Computed values

amorphous ternary oxide containing indium and gallium in a mole ratio of 1 to 1, In atom (bonded to 6 O; 3.61 Å from the defect) at interstitial H (charge -1; as H on metal; nearest metals In at 1.9 Å, In at 2.3 Å, In at 2.7 Å, In at 3.2 Å and Ga at 3.4 Å)
functional: DFT-r2SCAN
remark: such values missed their lab check, which had only other elements; a learned potential made the glass; usually not the lowest form at this charge
C_Q(¹¹⁵In): 168 MHz
η (EFG): 0.67

amorphous mixed oxide of indium, gallium and zinc in the atomic proportions 2:1:1, H atom (neighbours Zn at 1.64 Å (which has 3 O), In at 1.98 Å (6 O), In at 2.44 Å (6 O); nearest O at 2.54 and 2.61 Å) at interstitial H (charge -1; as H on metal; nearest metals Zn at 1.6 Å, In at 2.0 Å, In at 2.4 Å, Zn at 2.8 Å and Ga at 3.7 Å)
functional: HSE06 on r²SCAN geometries
remark: such values missed their lab check, which had only other elements; a learned potential made the glass; usually not the lowest form at this charge; includes a lasting rearrangement of the glass
C_Q(²H): 0.064 MHz
η (EFG): 0.41

gaseous ZnEt(tBu), name: (tert-butyl)(ethyl)zinc
functional: PBE0-D3(BJ)//ωB97X-D3(BJ)
first vertical ionization energy: 7.91 eV

wurtzite-structure ZnO containing 4.17 at.% lithium and 4.17 at.% aluminum relative to total cations, stress-free, one quasi-random Zn44Li2Al2O48 cell, single domain
functional: DFT-HSE06
remark: the same calculation in r2SCAN+rVV10 missed its lab check
piezoelectric charge constant d33: 9.9 pm/V
piezoelectric charge constant d31: -4.7 pm/V
piezoelectric charge constant d15: -9.8 pm/V
piezoelectric strain coefficient d33,f of a laterally clamped film, along c: 5.43 pm/V

gas-phase reaction Hacac → CH3C(O)CHC(CH2)OH + H, Hacac: acetylacetone (enol)
functional: ωB97M-V//PBE0-D3(BJ)
remark: not checked against measurements
ΔrH(298 K): 383.2 kJ/mol

monoclinic HfO2 (space group P21/c), Cd on Hf's site, net spin 2 μB at charge +2 and 1 μB at charge +1
functional: DFT-HSE06
remark: the same atoms are lower as another defect; from an extrapolated curve; such values missed their lab check
reorganization energy in charge state +2, from the optimized geometry of charge state +1: 0.98 eV
HR factor, q = +2, starting at the q = +1 geometry: 31

methylated a-SiO2 representing SiOCH, with surface densities of 2.8 nm⁻² for Si-CH3 and 1.4 nm⁻² for OH, reaction CH3O3S* + H2 → MeSO3H + H* at a full inhibitor layer of methanesulfonic acid (bound by MeSO3H + OH* → CH3SO3* + H2O; 0.7 per nm²), 1.45 nm² cell, gas at 10 Pa
functional: transition-state theory on r²SCAN+rVV10
remark: this method missed its lab check on layers' densities and losses; one patch of a glass that a learned potential made; the slab may have a lower form
Arrhenius activation energy of the reaction from the adsorbed state at 250 °C: 1.82 eV
log₁₀ of the Arrhenius prefactor for the surface reaction starting from the adsorbed state, in s⁻¹, at 250 °C: 8.9
log10 of the surface reaction rate constant relative to the adsorbed state, k in s⁻¹, T = 250 °C: -8.6
log kb (base 10, backward reaction, s⁻¹) at 250 °C: 3.0
Arrhenius desorption energy E_des of the gaseous product, T = 250 °C: 0.41 eV
log10(ν_des / s⁻¹) of the gaseous product at 250 °C: 16.2

isolated system of one neutral ruthenium atom and one neutral barium atom, lowest electronic state found, relative to the separate atoms
functional: scalar-relativistic MP2
remark: not checked against measurements; less sure, as one determinant describes the pair poorly
V(r = 0.8 Å): 668.6 eV

clean Ru(0001) surface, reaction SiMe3(OMe) → C4H11OSi* + H* (by C-H scission; SiMe3(OMe) = methoxytrimethylsilane), 1.01 nm² cell, gas at 10 Pa
functional: transition-state theory on rev-vdW-DF2//r²SCAN+rVV10
remark: this method missed its lab check on sticking probabilities
Arrhenius activation energy of the reaction from the adsorbed state at 250 °C: 0.29 eV
log10 of the surface reaction rate constant relative to the adsorbed state, k in s⁻¹, T = 250 °C: 9.7
log kb (base 10, backward reaction, s⁻¹) at 250 °C: 2.1
log10 of the reactive sticking probability at 250 °C: -1.6

gas-phase reaction WCl5 + B(OH)(OSiH3)2 → W(OB(OSiH3)2)Cl4 + HCl, second reactant: a molecular model of boron's hydroxyl; surface modeled: silica
functional: ωB97X-D3(BJ)
Δ‡S at 298 K and 1 bar (doublet PES, referenced to separated reactants): -185.5 J/(mol K)
vibrational zero-point component of Δ‡H on the doublet PES referenced to the separated reactants: -11.0 kJ/mol

CH3CH(CH3)NCHCHNC(CH2)CH3 adsorbed on Al/Ni-terminated NiAl(110)
functional: RPBE//rev-vdW-DF2
remark: the same calculation in rev-vdW-DF2 missed its lab check
adsorption energy E_ads (negative = bound): -0.03 eV
formation energy E_f with respect to gaseous CH4, NH3 and H2: 10.81 eV

gas-phase ion-pair formation e⁻ + MoO2(NEtMe) → MoO(NEtMe)⁺ + O⁻ + e⁻
functional: ωB97M-V//ωB97X-D3(BJ)
remark: not checked against measurements
thermodynamic threshold (T = 0 K): 12.06 eV

β-phase Si3N4 (0001) surface with areal densities of 6.0 NH2/nm² and 6.0 NH/nm², band of the antisymmetric N-H stretch of weakly hydrogen-bonded NH2 bonded to Hf and Si (one mode per cell) at the reacting site before the step N-HfCl3* + NH3 → N-HfCl2(NH2)* + HCl (earlier: HfCl4 binds at N-H and loses Cl as HCl), 1.5 nm² cell
functional: r²SCAN+rVV10
average length of the stretching bonds: 1.013 Å
longitudinal Cartesian force constant between the bonded atoms: 41.1 eV/Å²
d(H···N): 2.26 Å

Si(001)-(2×1) surface terminated with hydrogen except at the reaction site, band of the symmetric Si-H stretch of SiH3 bonded to Ge (mixed with the antisymmetric Si-H stretch of SiH3 bonded to Si; 2 modes per cell) at the reacting site after the step Si2H6(g) → SiH3* + SiH3* (at neighbouring atoms of two dimers in one row (bare Si and bare Ge)), 2.4 nm² cell
functional: rev-vdW-DF2
remark: the product may have lower forms
intensity-weighted centroid of the harmonic frequencies: 2130 cm⁻¹

gas-phase dissociative electron attachment e⁻ + InMe(OtBu) → InMe + OtBu⁻
functional: PBE0-D3(BJ)//ωB97X-D3(BJ)
remark: not checked against measurements
thermodynamic threshold (T = 0 K): 0.23 eV

Al(CH3CH(CH2)CH3)Cl2 adsorbate on Al3Ta(110) with Al termination
functional: detailed balance with unit sticking on rev-vdW-DF2
remark: this method missed its lab check on binding energies
log10(kd/s⁻¹) for desorption at 200 °C: -4.2
log10(kd/s⁻¹) for desorption at 300 °C: -0.3
log10(kd/s⁻¹) for desorption at 400 °C: 2.4

the gas-phase dissociation ZrCpBr3⁺ → ZrBr3 + Cp⁺
functional: ωB97M-V//ωB97X-D3(BJ)
remark: not checked against measurements
0 K dissociation energy: 3.34 eV

face-centered cubic Ir, vacancy-mediated Mg diffusion on the Ir sublattice, path: the lowest for long-range travel
functional: DFT-PBEsol
remark: this method missed its lab check
lowest eigenvalue of the saddle-point elastic dipole tensor relative to the orientation-averaged ground state (positive for lattice expansion): -2.8 eV
intermediate principal value of the saddle-point elastic dipole tensor relative to the orientation-averaged ground state (positive = expansive): 5.4 eV
largest principal value of the saddle-point elastic dipole tensor relative to the orientationally averaged ground-state dipole tensor (positive for lattice expansion): 20.5 eV

extra Na atom in low-density amorphous SiO2, charge +1, mean over cells
functional: r²SCAN+rVV10 on r²SCAN geometries
remark: not checked against measurements; the glass is a bond-switching model
Em (10 Å, from lowest-energy site): 0.45 eV

GeFBr → GeF + Br (gas phase)
functional: B2GP-PLYP-D3(BJ)//ωB97X-D3(BJ)
remark: not checked against measurements
bond dissociation energy D_0: 3.60 eV

amorphous ternary oxide containing gallium and zinc in a mole ratio of 1 to 5, Zn atom (bonded to 4 O at 1.94 to 2.01 Å), defect-free, quenched sample 1
functional: DFT-r2SCAN
remark: such values missed their lab check; a learned potential made the glass
⁶⁷Zn NQCC (C_Q): 21.4 MHz
η (EFG): 0.68

gas-phase reaction AlEt3 + H2S → AlEt2(SH) + C2H6
functional: transition-state theory on r²SCAN-D4//PBE0-D3(BJ)
remark: not checked against measurements; the barrier from the reactants' complex may be much higher
log10 of the rate per molecule in s⁻¹ at a co-reactant partial pressure of 100 Pa and 200 °C: 3.2
log10 of the rate per molecule in s⁻¹ at a co-reactant partial pressure of 100 Pa and 300 °C: 3.0
log10 of the rate per molecule in s⁻¹ at a co-reactant partial pressure of 100 Pa and 400 °C: 2.9

Ti3P (space group P42/n)
functional: r²SCAN+rVV10//rev-vdW-DF2
remark: not checked against measurements
formation energy per atom (from solid Ti and black phosphorus): -0.96 eV/atom

Mo(110), with half a layer of O in threefold hollows (2×1), In atom (bonded to 3 C, and to O of the surface) of intact adsorbed InMe3, coverage 0.89 per nm²
functional: r²SCAN ΔSCF on r²SCAN+rVV10 geometries
remark: its lab check passed, but had no case like this; its calibration, in a metal, may not carry over; at best metastable, as a reacted form is lower
In 3d5/2 core-electron binding energy (CEBE) from EF on a scale anchored to one measured line: 443.58 eV